Simulation summary

Compound  Symmetry  Method  Remark  Energy of mixing from ZrPtGa2 and HfPtGa2 in the Cmcm structure [meV/atom]
HfZrPt2Ga4  Amm2  rev-vdW-DF2  doubtful: it includes the strain energy of another functional's geometry  -0.143